First-principles data

Crystal	Space group	Case	Theory	Remark	Result
α-cristobalite SiO2(101) with 4.9 single silanols per nm²	-	C atom (in a molecule with no bond to the surface; bonded to 3 H and C; one of 4 alike) of intact adsorbed SiH3(NiPr2), coverage 0.61 per nm²	r2SCAN on r2SCAN+rVV10 geometries	-	Bader atomic charge q(C) in the electronic ground state 0.05 e; Bader charge of C with the core hole (hole charge included) -1.10 e; adsorbate's uptake of Bader electrons in response to core ionisation (overstates the charge transfer) 0.04; spread of initial-state C 1s binding-energy shifts over like sites (maximum minus minimum) 0.30 eV
hydroxylated (-111) surface of monoclinic ZrO2, with 4.5 bridging OH groups per nm²	-	reaction O-H* + Ru(tmm)(CO)3 → O-Ru(CO)3(tmm·H)* (Ru(tmm)(CO)3 = tricarbonyl(trimethylenemethane)ruthenium) at a full inhibitor layer of trimethoxy(propyl)silane (bound by Si(nPr)(OMe)3 + H* → SiC5H13O2* + CH4O; 2.3 per nm²), less one molecule per cell,, in-plane cell area 1.33 nm²	rev-vdW-DF2//r2SCAN+rVV10	not checked against measurements; from a constrained structure, not a true saddle; the true top may be higher	energy of the transition state with respect to the separated reactants 0.24 eV; energy barrier with respect to the adsorbed state 1.11 eV; shift of the transition-state energy by the inhibitor, inhibited less uninhibited surface, each at its best site -0.14 eV
SiH4* → SiH3* + H* on Mo(110) precovered with 5.3 Cl/nm²	-	slab cell with a surface area of 1.12 nm²	optB88-vdW//rev-vdW-DF2	the same calculation in rev-vdW-DF2 missed its lab check on clean surfaces' barriers; the layer rearranges into a higher form than its reference, and a lower one may exist	Ea,rev (from separately adsorbed products) 0.52 eV; Ea,app (from the gas-phase reactant) -1.38 eV
H-passivated Si0.5Ge0.5(100)-2×1 (one H on every dimer atom) after an uptake of 3.3 HCl/nm²	-	recoil ejection of SiCl3 from the surface, SiCl3 recoiling as a unit along the outward normal, bound to the surface by 1 Si–Ge bond, its Si initially 1.19 Å below the uppermost atom, 1.22 nm² supercell at 0 K	r2SCAN+rVV10 on r2SCAN geometries	not checked against measurements	rigid separation energy of neutral SiCl3 from the surface (no atoms relaxed) 3.05 eV
hexagonal Cu5Ca	P6/mmm	cell and coordinates from the r²SCAN meta-GGA	LAK	-	average carrier speed at the Fermi level 8.38 ×10⁵ m/s
Si(100)-(2×1) with the dangling bond of every dimer atom saturated by one Cl	-	surface Si atom (bonded to 3 Si, and to C of the adsorbate; 1.9 Å below the adsorbate-free surface's top heavy atom) beside reacted GaEt3 (split into C4H10ClGa (with Cl from the slab, with no bond to the surface) and C2H5 (on Si)), 0.85 nm⁻² coverage	HSE06 ΔSCF on r2SCAN+rVV10 geometries	its lab check passed, but had no case like this; other products may be lower	Si 2p3/2 BE (vs. E_vac of the adsorbate-free surface, one-point calibration to experiment) 105.08 eV; Si 2p3/2 core-level shift with respect to the substrate line 0.01 eV
amorphous Ga2O3 (a-Ga2O3)	-	O atom (bonded to 3 Ga; to 4 Ga without the defect; 3.91 Å from the defect) at an O vacancy holding one H (charge -1; as H on metal; the missing O was bonded to 4 Ga; nearest metals Ga at 1.2 Å, Ga at 1.5 Å, Ga at 3.2 Å, Ga at 3.4 Å and Ga at 3.4 Å)	HSE06 on r2SCAN geometries	such values missed their lab check; a learned potential made the glass; metals trap two of the electrons, and in HSE06 such forms are almost never as stable as charge +1	¹⁷O NMR quadrupolar coupling parameter C_Q 4.27 MHz
AlN	-	lithium substituting for aluminum (Li_Al)	r2SCAN with HSE06 band edges + a polaron self-interaction correction	the host's gap may be too narrow	(2-/-) double acceptor level above the valence band 2.14 eV; (2-/-) double acceptor level below the conduction band 3.45 eV
rhombohedral MoAl5	R-3c	aluminum antisite on the molybdenum site (Al_Mo)	r2SCAN + dilute-defect thermodynamics with r2SCAN vibrations	not checked against measurements	base-10 logarithm of the equilibrium number of defects per lattice site at 400 °C in the stoichiometric compound -7.3; log10 ceq (per lattice site) at 400 °C, Al-rich by 0.2 at.% -2.7; log10 ceq (per lattice site) at 400 °C, Mo-rich by 0.2 at.% -20.6
amorphous InGaZnO4 quenched at 270 K/ps	-	In atom (bonded to 5 O at 2.02 to 2.24 Å), pristine structure from quench run 2	r2SCAN with semicore states	such values missed their lab check, which had only other elements; a learned potential made the glass	C_Q (e²qQ/h) of ¹¹⁵In 140 MHz
gaseous Ta(SiMe3)F4⁻	-	doublet, anion of: tetrafluoro(trimethylsilyl)tantalum	ωB97X-D3(BJ)	-	zero-point energy correction 3.221 eV
threefold-coordinated Ge with two Si and one Ge neighbours and an unpaired dangling bond, near SiO2 on relaxed Si0.5Ge0.5(001)	-	0.9 Å into the Si0.5Ge0.5 from interface 1, total charge 0, reaction: Ge• + H2O → Ge-OH + H	r2SCAN+rVV10	one path at one site in one model; the released atom ends up bonded, not free; not checked against measurements	forward activation energy 0.92 eV